DFT results

- Rh(C₂H₅)Cl₂* + H* → RhCl₂* + C₂H₆* on RhAl(110) (Al/Rh termination): harmonic transition-state theory on optB88-vdW//rev-vdW-DF2 (remark: the same calculation in rev-vdW-DF2 missed its lab check on barriers) log10 of the forward rate constant in site⁻¹ s⁻¹ at 200 °C and unit coverages 4.8, log10 of the forward rate constant in site⁻¹ s⁻¹ at 300 °C and unit coverages 6.3, log10 of the forward rate constant in site⁻¹ s⁻¹ at 400 °C and unit coverages 7.5, log10 of the reverse rate constant in s⁻¹ at 300 °C, per site at unit coverages 1.7
- gaseous B(OH2), name: aquaboron: ωB97X-D3(BJ) (remark: the neutral has a lower form) Hirshfeld charge on B -0.28 e, Hirshfeld charge on the aqua ligand 0.29 e, Hirshfeld spin population ρ_spin(B) 0.91, Hirshfeld spin population on the aqua ligand 0.09
- in-plane V_Se–V_Se complex in freestanding single-layer GaSe: dielectric-dependent range-separated hybrid r²SCAN lowest-energy charge state for a mid-gap Fermi level 0.00 e, maximum stable defect charge q_max 2 e, lowest stable charge state -2 e
- amorphous In-Ga-Zn oxide (In:Ga:Zn = 1:3:2), H atom (neighbours Ga at 1.68 Å (which has 3 O), Ga at 1.74 Å (3 O); nearest O at 2.66 and 2.72 Å) at an O vacancy holding one H (charge 0; as H on metal; the missing O was bonded to 3 Ga; nearest metals Ga at 1.9 Å, Ga at 1.9 Å, Ga at 2.0 Å, Ga at 3.3 Å and Ga at 3.3 Å): HSE06 on r²SCAN geometries (remark: not checked against measurements; a learned potential made the glass; it may ionize in a larger cell; this form is never the stable one in HSE06) isotropic part of the ¹H hyperfine tensor 25.7 MHz, ¹H hyperfine coupling tensor principal component (smallest in magnitude) 13.1 MHz, A_mid(¹H) (hyperfine principal value of intermediate magnitude) 15.3 MHz, largest-magnitude eigenvalue of the ¹H hyperfine matrix 48.8 MHz